Simulation summary

Lu4Pt4AlGa (space group C2/m) by r2SCAN => E_form -1.22 eV atom⁻¹
CaNi2GaSi (space group I4mm, no. 107) by rMS-RPBEl => E_form -0.49 eV atom⁻¹
Ba4BiCl5 (space group Immm) by MACE-MPA-0 (machine-learned potential) => E_form -2.20 eV atom⁻¹
CdPtNiZn (space group I-4m2, no. 119) by PET-OMat-S (machine-learned potential) => E_form -0.23 eV atom⁻¹
V3P (space group Pm-3n, no. 223) by HSE06 => E_form -0.82 eV atom⁻¹
Pb3Zn2S2Te3 (space group Cm) by rev-vdW-DF2 => E_form -0.43 eV atom⁻¹
Al3InSi2S2 (space group C2, no. 5) by r2SCAN => E_form -0.41 eV atom⁻¹
Li2TlSbO4 (space group I-42m) by r2SCAN+D4 => E_form -1.59 eV atom⁻¹
Co2SnGe2 (space group P-3m1) by BLYP => E_form 0.15 eV atom⁻¹
CaInAlS4 (space group Cmcm) by PBEsol => E_form -1.20 eV atom⁻¹
Y2PdAl6 (space group P-3m1, no. 164) by rSCAN (remark: doubtful: it includes the strain energy of another functional's geometry) => E_form -0.61 eV atom⁻¹
Cs2AcLaSeS3 (space group Pm, no. 6) by PBEsol => E_form -1.88 eV atom⁻¹
KAg2 (space group Imma, no. 74) by PBEsol => E_form 0.15 eV atom⁻¹
Nb2Ru5Ir (space group Amm2) by optB86b-vdW (remark: doubtful: it includes the strain energy of another functional's geometry) => E_form -0.23 eV atom⁻¹
WIrCu (space group P4/nmm, no. 129) by r2SCAN => E_form -0.02 eV atom⁻¹
LiInO2 (space group R-3m, no. 166) by MACE-MPA-0+D3(BJ) (machine-learned potential) => E_form -1.94 eV atom⁻¹